Calculations on Au₂Ba₃ [R3̄] with DFT-PBEsol yield an incompressibility of 23 GPa.
With r2SCAN+rVV10, we obtain for InTeS₂ [R3̄m] an incompressibility of 65 GPa.
With r2SCAN+rVV10, we obtain for ZnSrGe₂ [P2₁/m] an incompressibility of 60 GPa.
Calculations on Pd₆S [P3̄1c] with r2SCAN+rVV10 yield an incompressibility of 166 GPa.
With DFT (r2SCAN), we obtain for PtMg [P4/mmm] an incompressibility of 138 GPa.
With r2SCAN+rVV10, we obtain for V₂Ba₃O₇ [I4/mmm] an incompressibility of 137 GPa.
Calculations on Co₄LaCaGe₄ [P4/mmm] with DFT (r2SCAN) yield an incompressibility of 96 GPa.
Calculations on Cr₃Ti₂Si [P6₃/mmc] with DFT (r2SCAN) yield an incompressibility of 200 GPa.